First-principles data

Calculations on In9Pd2Ba3 (space group Immm) with r2SCAN yield a bulk modulus of 43 GPa.